Simulation summary

formula & symmetry & system & theory & remark & result \\
\hline
CrFeAs & P-62m & Nb dopant on a Cr site (NbCr), substituted fraction x = 1/9 & PBEsol & not the ground state & substitution energy -1.17 eV \\
potassium magnesium chloride & P4/mbm & neutral Cl vacancy defect (VCl) (2-fold site), 40-atom simulation cell & LDA & doubtful: a missing or small moment may come from starting with too little spin, or none & net spin moment of the cell 0.000 μB; largest spin moment on one atom 0.000 μB \\